{"formula": "gaseous In2(C7H17N2O)2(Me)4 in the saturated vapor over solid In2(C7H17N2O)2(Me)4 (C7H17N2O has SMILES CN(C)CC([O-])CN(C)C)", "case": "molecular crystal, space group P-1, Z = 1 per primitive cell, ordered model of a disordered crystal", "xc": "rev-vdW-DF2", "remark": "this method missed its lab check on differences between like compounds; melting and decomposition are ignored; this method overstates metal-organics' vapor pressures, on average over tenfold; a very soft mode may overstate the entropy and pressure; this functional's sublimation energies depend on the pseudopotentials", "mole fraction (at the temperature where the vapor pressure is 1 Torr)": 0.78}
{"formula": "gaseous GaC9H23N2O in the saturated vapor over solid Ga2(C7H17N2O)2(Me)4 (C7H17N2O has SMILES CN(C)CC([O-])CN(C)C)", "case": "molecular crystal, sp. gr. P-1, primitive cell with 1 formula unit, packing borrowed from the In analogue (hypothetical), fully ordered model of a disordered crystal", "xc": "r2SCAN-D4//rev-vdW-DF2", "remark": "the same calculation in rev-vdW-DF2 missed its lab check on differences between like compounds; melting and decomposition are ignored; this method overstates metal-organics' vapor pressures, on average over tenfold", "mole fraction (at the temperature where the vapor pressure is 1 Torr)": 0.98}